Calculations on orthorhombic Nb₂CS [Pmc2₁, orthorhombic] (P = 4.5 GPa) with PBEsol yield a V/N of 14.1 A^3/atom.